First-principles data

r2SCAN+D3(BJ) gives Mo1 S6 Sn1 W1 (Cm, no. 8) (remark: doubtful) a direction-averaged hole mass mh (harmonic mean) of 1.293 m_e.
GAM predicts that Cs2 Pb2 S1 Te2 (C2/m, no. 12) has a direction-averaged hole mass mh (harmonic mean) of 1.329 m_e.
DFT-HSE06 gives Cs1 K2 Li3 O12 Se3 (Imm2, no. 44) (remark: doubtful) a direction-averaged hole mass mh (harmonic mean) of 2.997 m_e.
N12 gives Cu2SiSe2S (Cmc21) a direction-averaged hole mass mh (harmonic mean) of 0.737 m_e.
MS2 predicts that N5 Sc4 Y1 (I4/m, no. 87) has a direction-averaged hole mass mh (harmonic mean) of 0.363 m_e.
DFT-HSE06 gives Ca1 Li2 Mg2 N6 Si2 Sr1 (C2, no. 5) a direction-averaged hole mass mh (harmonic mean) of 1.287 m_e and a ΔE_mix vs. C2/m LiCaMgSiN3 and C2/m LiSrMgSiN3 of 2.490 meV atom⁻¹.
r2SCAN-L predicts that Cd1 K1 O2 Rb1 (I4mm, no. 107) has a direction-averaged hole mass mh (harmonic mean) of 2.368 m_e.
DFT (LDA) gives a 2D sheet of Bi2 Sb1 Sc1 Se6 (Cm, no. 8) (2 layers) a direction-averaged hole mass mh (harmonic mean) of 0.763 m_e.